Computed values

At the r²SCAN+rVV10 level, SnClF3 (space group I4mm) shows a ΔE_f of -2.29 eV per atom. According to r²SCAN+rVV10, Zr₂Sb₂S₇ (space group P-3m1) has a net magnetic moment μ of 0.00 μ_B/atom. At the DFT (r2SCAN) level, Na3VO4 (space group P-421c) shows a calculated VBM–CBM gap of 3.99 eV. According to r²SCAN, against HSE06's band edges, H in an interstitial position (Hᵢ) in K₃GaO₃ (space group C2/m) has a deepest defect level measured from the nearest band edge of 1.12 eV, a donor level of interstitial hydrogen below the conduction-band minimum of 1.12 eV and an acceptor level above the VBM of 3.21 eV. At the DFT (r2SCAN) level, Ge₂O₃Cl₂ (space group P321) shows a calculated VBM–CBM gap of 4.64 eV. According to r²SCAN, MoSe2 with 40% MoS2, doped with 10^20.7 cm⁻³ Ta and 10^16.3 cm⁻³ O, grown at 1100 °C with anion share 0 and 10^−4 bar of hydrogen, annealed at 675 °C (remark: hydrogen from H2 or its compound with the anion, whichever gives it the lower chemical potential) has a log10 of the free hole concentration p in cm⁻³ of 20.70, a solid solubility as log10(atoms/cm³) of 20.95 and a μ − μ_sat of -0.180 eV. At the DFT (r2SCAN) level, Ca₃Co₂Al₄Si₇ (0001) (space group P-3m1) (spin polarization neglected) shows a workfunction of 2.56 eV. At the DFT (r2SCAN) level, InGaSiTe₄ (space group I-4) shows a ΔE_f of -0.21 eV per atom. At the r²SCAN+rVV10 level, Ba₂Pt (111) (space group Fm-3m) shows a surface energy per unit area of 0.46 J m-2. At the DFT (r2SCAN) level, ScIrIn (space group Pnma) shows a net magnetic moment μ of 0.00 μ_B/atom. According to PBEsol against the same mixture, CrOBr (space group Pmmn) (compare: mixture) has a PBEsol decomposition energy ΔE_decomp (compound minus competing-phase mixture) of 77 meV atom⁻¹. At the PBEsol with a tuned U level, a single hole in the rutile polymorph of SnO₂ subjected to −0.8% and 0% strains shows an energy lowering from the delocalized to the self-trapped state of 0.142 eV, an activation barrier for site-to-site hopping of 0.392 eV and a vertical (optical) detrapping energy of 1.51 eV.